gaseous Co(CO)2(NO)(py), name: dicarbonyl(nitrosyl)(pyridine)cobalt
functional: G0W0@ωB97X-D3(BJ)//ωB97X-D3(BJ)
remark: not checked against measurements; spin-contaminated
EB of occupied level 31 (numbered from the HOMO, degenerate levels grouped): 19.8 eV
EB of occupied level 32 (numbered from the HOMO, degenerate levels grouped): 21.3 eV
EB of occupied level 33 (numbered from the HOMO, degenerate levels grouped): 21.5 eV
EB of occupied level 34 (numbered from the HOMO, degenerate levels grouped): 25.0 eV
EB of occupied level 35 (numbered from the HOMO, degenerate levels grouped): 26.0 eV
EB of occupied level 36 (numbered from the HOMO, degenerate levels grouped): 30.0 eV

wurtzite GaN (P63mc), Cd on Ga's site next to Fe on Ga's site, charge 0, spin 2, about C1 symmetry, nucleus: Ga with 4 N at 1.93 to 1.98 Å, 3.18 Å from the atom with the most spin
functional: DFT-HSE06
⁶⁹Ga nuclear quadrupole coupling eQV_zz/h: 13.2 MHz
EFG asymmetry (Vxx − Vyy)/Vzz: 0.13
net unpaired spin inside the atomic Voronoi polyhedron: 0.011 electrons
PAW-sphere s spin population of the atom: 0.003 electrons
local p-channel spin population (PAW-sphere projection): 0.008 electrons
d-orbital spin population in the atom's PAW sphere: 0.002 electrons

reaction Al(CH3)3* → Al(CH3)2* + CH3* on Al-terminated γ-TiAl(110) precovered with 8.8 Cl per nm², cell cross-section 1.37 nm^2
functional: harmonic transition-state theory on RPBE//rev-vdW-DF2
remark: the surface itself rearranges; the layer rearranges into a lower form than its reference; an adsorbed state may be short-lived; the layer has a lower arrangement that the search missed; counts from the reactant's rearranged layer; the search may have missed a lower arrangement of the layer; may include a further rebuilding of the surface; the layer is metastable; the reactant is unbound in this method, so this means little
decadic logarithm of the forward rate coefficient in s⁻¹ at 200 °C: 7.6
decadic logarithm of the forward rate coefficient in s⁻¹ at 300 °C: 8.5
decadic logarithm of the forward rate coefficient in s⁻¹ at 400 °C: 9.1

bare Si0.5Ge0.5(100), with buckled dimers (p(2×2)), surface Si atom (bonded to 3 Si and Ge, and to Ru of the adsorbate; 1.7 Å below the adsorbate-free surface's top heavy atom) beside intact adsorbed Ru(EtCp)2, coverage 0.82 per nm²
functional: r²SCAN ΔSCF on r²SCAN+rVV10 geometries
remark: its lab check passed, but had no case like this; one random arrangement of the alloy; partly dissociated, with a bond stretched by over 18%
Si 2p3/2 binding energy (referenced to the vacuum level of the adsorbate-free surface, calibrated to one measured line): 104.32 eV
silicon 2p3/2 core-electron binding energy shift (ΔCEBE) from the same level in the substrate: 0.11 eV
Si 2p3/2 initial-state shift vs. the substrate line: 0.07 eV
core-hole screening contribution to the Si 2p3/2 BE shift relative to the substrate signal: 0.04 eV

an O vacancy near the interface of SiO2 on the polar faces of 4H-SiC (model 3), 0.8 Å into the amorphous SiO2 from interface 1, the Si face, (0001), of 4H-SiC against SiO2
functional: DFT-r2SCAN
remark: one site in one model; one charge is only metastable; the same calculation in HSE06 missed its lab check
E(+2/0) − EV in terms of the 4H-SiC valence band edge: -0.62 eV
E(+1/0) − EV in terms of the 4H-SiC valence band edge: -1.39 eV

amorphous In-Zn oxide (In:Zn = 5:1), In atom (neighbours O at 2.07, 2.10, 2.12, 2.14 and 2.19 Å; nearest metal In at 3.14 Å; 2.56 Å from the defect) at interstitial H (charge +1; as a hydroxyl; nearest metals Zn at 2.5 Å, In at 2.6 Å, In at 2.6 Å, In at 3.0 Å and Zn at 3.2 Å)
functional: HSE06 on r²SCAN geometries
remark: such values missed their lab check, which had only other elements; a learned potential made the glass
¹¹⁵In NMR quadrupolar coupling parameter C_Q: -231 MHz
electric-field-gradient (EFG) asymmetry η: 0.31

dissociation of SiHCl2* into SiCl2* and H* on the Si-terminated HfSi(210) surface (lattice parameters b < c < a)
functional: rev-vdW-DF2
remark: not checked against measurements
ΔE of reaction with adsorbates at infinite separation: 0.18 eV

Mo((CH3)3CN)2(N(CH3)2)2* → Mo(CH3C(CH2)(CH3)N)((CH3)3CN)(N(CH3)2)2* + H* on Mo(110) with 4.6 CO/nm² preadsorbed, cell cross-section 1.75 nm^2
functional: harmonic transition-state theory on optB88-vdW//rev-vdW-DF2
remark: the same calculation in rev-vdW-DF2 missed its lab check on clean surfaces' barriers; may be too fast, as any rise to the separated fragments isn't counted
decadic logarithm of the forward rate coefficient in s⁻¹ at 200 °C: 5.6
decadic logarithm of the forward rate coefficient in s⁻¹ at 300 °C: 6.9
decadic logarithm of the forward rate coefficient in s⁻¹ at 400 °C: 7.8

hafnium(IV) oxide (Pca21), H_i-Mg_Hf pair, charge 0, spin 1/2, about C1 symmetry, nucleus: Hf with 7 O at 2.02 to 2.24 Å, 2.24 Å from the atom with the most spin
functional: PBEsol on HSE06 geometries
remark: this charge is never the stable one; the electron may be partly the host's own
net unpaired spin inside the atomic Voronoi polyhedron: -0.008 electrons

one Re adatom on free-standing monolayer 1H-MoS2 with one Mo replaced by Nb
functional: rev-vdW-DF2 on r²SCAN+rVV10 geometries
remark: the same calculation in r2SCAN+rVV10 missed its lab check; a lower state that displaces an atom of the sheet isn't counted
depth of the deepest binding site below the free-atom energy (positive if bound): 3.97 eV
lowest-energy-site energy with respect to an adatom on the pristine monolayer: -2.10 eV

Ge(OH)F2-SiH3 + CH3C(O)OOH reaction in water (Ge-Si bond oxidation, cluster model of SiGe), 3 additional explicit water molecules, 1 M etchant, stepwise oxidation, alternative to the lowest pathway found
functional: ωB97M-V/SMD//B3LYP-D4
remark: this method missed its lab check; rough, as a constrained structure stands in for a saddle; ωB97M-V's barriers for Ge and SiGe are far above those from measured etch rates
ΔG‡(25 °C, largest rise from reactants or any earlier minimum): 68.0 kJ mol⁻¹

bilayer of GaSe-type GaInS2 (S-Ga-In-S from the bottom) on SnSe2 sliding from AbC AbbA to AbC BccB stacking, stacking notation starts at the bottom, capitals mark anions, common in-plane lattice imposed on the layers
functional: rev-vdW-DF2
remark: not checked against measurements; sensitive to the choice of valence shells
interlayer binding energy (in AbC AbbA stacking): 16.63 meV/Å²
sliding barrier out of AbC AbbA stacking: 20.54 meV per unit cell
sliding barrier normalized by interface area, starting from AbC AbbA stacking: 1.657 meV/Å²
sliding barrier out of AbC BccB stacking: 12.97 meV per unit cell
peak interlayer shear stress (out of AbC AbbA stacking): 361 MPa

RuAl(110)/FE-ZrO2(001) (Pca2_1)/RuAl(110) junction at zero bias (short circuit), 8 cation planes thick, CsCl-type RuAl strained to fit the film, abrupt single-domain model, polarization counted from cubic fluorite, polarized from bottom to top, with one O moved from the film's outermost layer into the electrode at the bottom interface, one per 80 Å², neutral cell, planes counted from the interface that the polarization points away from
functional: r²SCAN+rVV10
remark: not checked against measurements
DOS(EF) of cation plane 7: 0.0055 per eV per cation
DOS(EF) of cation plane 8: 0.10 per eV per cation

single Ni adatom at a close-packed step on vicinal Ta(110)
functional: RPBE
E(step foot) − E(terrace): -0.384 eV

monoclinic ZrO2 (P21/c), N on O's site next to Ta on Zr's site, charge -1, spin 1/2, on the O site with 4 Zr at a mean 2.21 Å, about C1 symmetry, nucleus: O with 3 Zr at 2.15 to 2.28 Å and 1 Ta at 2.26 Å, 2.26 Å from the atom with the most spin
functional: DFT-HSE06
oxygen-17 hyperfine interaction tensor eigenvalue closest to zero: 2.86 MHz
intermediate-magnitude principal value of the ¹⁷O hyperfine tensor: 4.36 MHz
¹⁷O principal hyperfine coupling constant (largest in magnitude): -5.81 MHz
A_iso^core(¹⁷O): 1.24 MHz

interstitial oxygen near the HfO2/Ge(001) heterointerface, 5.9 Å into the amorphous HfO2 from interface 1, the upper (001) face of Ge against HfO2, bonded to 3 Hf + 1 O at charge 0, bonded to 3 Hf at charge -2, Fermi level at the VBM of Ge, against O2 molecules
functional: DFT-r2SCAN
remark: one site in one model; not checked against measurements
defect formation energy in charge state 0: 0.75 eV
defect formation energy in charge state -1: 0.99 eV

Al(N(CH3)2)I2 adsorbed on Al/Cu-terminated θ-CuAl2(101)
functional: optB88-vdW//rev-vdW-DF2
remark: the same calculation in rev-vdW-DF2 missed its lab check
adsorption energy, with more negative values meaning stronger binding: -2.38 eV
reaction energy of formation from solid aluminum and the gases CH4, NH3, HI and H2: -2.97 eV

cubic indium monophosphide (F-43m), P_In-P_In pair, charge -2, C1 symmetry, local vibrational mode: the 2nd highest of 10 found about its light atoms
functional: RPBE at r²SCAN's lattice
remark: further local modes may be missing
harmonic mode frequency ω (64-site supercell, Brillouin zone sampled at one point): 451 cm^-1

clean (010) surface of β-Ga2O3, surface O atom (bonded to 3 Ga; 0.1 Å above the adsorbate-free surface's top heavy atom) beside intact adsorbed acetylacetone (enol), adsorbate coverage of 0.73 per nm²
functional: r²SCAN ΔSCF on r²SCAN+rVV10 geometries
remark: its lab check passed, but had no case like this; the surface is metastable, as it has a lower form; at best metastable, as a reacted form is lower; a bond of the surface opens
O 1s binding energy (referenced to the vacuum level of the adsorbate-free surface, calibrated to one measured line): 536.40 eV
oxygen 1s core-electron binding energy shift (ΔCEBE) from the same level in the substrate: 0.06 eV
O 1s initial-state shift vs. the substrate line: 0.24 eV
core-hole screening contribution to the O 1s BE shift relative to the substrate signal: -0.18 eV

gas-phase ion-pair formation e⁻ + Sn(iPr)(NMe2) → Sn(iPr)⁻ + NMe2⁺ (rearranged) + e⁻
functional: ωB97M-V//ωB97X-D3(BJ)
remark: not checked against measurements
minimum energy thermochemically required for the reaction at 0 K: 7.49 eV

reaction AlH3(N(CH3)3)* → AlH3* + N(CH3)3* on Al/Rh-terminated RhAl(110) precovered with 15.8 Al per nm², cell cross-section 1.01 nm^2
functional: harmonic transition-state theory on rev-vdW-DF2
remark: this method missed its lab check on clean surfaces' barriers; the barrier may be too high, as the path starts above the reactants' lowest state; the surface itself rearranges; may be too fast, as any rise to the separated fragments isn't counted
log10 of the reaction probability per incident gas molecule at 300 °C: -0.2

zeta-diniobium pentoxide, Cu_Nb defect, under the most favourable growth conditions for the dopant, Δμ_Cu = -0.47 eV and Δμ_Nb = -7.36 eV relative to the elemental phases
functional: r²SCAN with HSE06 band edges
remark: not checked against measurements
E_f(q = +3, EF = E_VBM): 0.73 eV
E_f(q = +2, EF = E_VBM): 1.67 eV
E_f(q = +1, EF = E_VBM): 2.57 eV
E_f(q = 0, EF = E_VBM): 4.21 eV
E_f(q = -1, EF = E_VBM): 6.17 eV
E_f(q = -2, EF = E_VBM): 7.25 eV

reaction TiCpCl3(g) + 7 SiH3Cl(g) → TiSi2(s) + 5 SiCl2(g) + 5/2 C2H2(g) + 21/2 H2(g)
functional: ωB97M(2) with measured sublimation enthalpies and rev-vdW-DF2's formation energy of the solid
remark: the same calculation in ωB97M-V missed its lab check
reaction enthalpy ΔH at T = 298 K: 12.14 eV

α-quartz germanium(IV) oxide (P3121), Zr hopping between interstitial positions, path: the lowest for long-range travel along one line, charge +2
functional: DFT-PBEsol
remark: not checked against measurements
ΔP_min, lowest principal value of the transition-state elastic dipole tensor less the orientational average of the ground-state one (P > 0 for expansion): -4.9 eV
middle eigenvalue of ΔP = P_saddle − ⟨P_ground state⟩, with ⟨ ⟩ the average over orientations (positive for lattice expansion): 1.0 eV
largest eigenvalue of ΔPij = Pij(saddle) − ⟨Pij(ground state)⟩ averaged over orientations (positive for lattice expansion): 5.5 eV